Simulation summary

formula; system; theory; remark; E_seg,min (from a bulk Mo substitutional site, negative if bound) [eV]
F at the (530)[001] Σ17 symmetric tilt GB in bcc Mo; one solute atom per 0.87 nm²; DFT-r2SCAN; this method missed its lab check; -2.38